Calculated properties

We ran DFT-HSE06 on LiLa2RuO6 (C2/m) ((001)-plane biaxial strain: -1.2%) and found that its magnetization M is 0.30 μB/atom.
We ran DFT-r2SCAN on Ir3Co4 (R3m) (+2% axial strain along [1-100] at fixed cross-section) and found that its magnetization M is 1.18 μB/atom.